DFT-r2SCAN predicts that the aluminum ruthenium oxide Al₂RuO₅ [P1̄, #2] (remark: the magnetic order is undecided) has a site magnetic moment (max.) of 1.21 μ_B, a magnetization of 0.28 T and an energetic preference for ferromagnetism over the lowest-lying alternative ordering of -8 meV per magnetic atom.